First-principles data

Within r2SCAN, orthorhombic BaLaAuS3 in Pnma is found to have an incompressibility of 42 GPa.
Within r2SCAN, monoclinic In7CrV8O32 in C2/m is found to have an incompressibility of 90 GPa.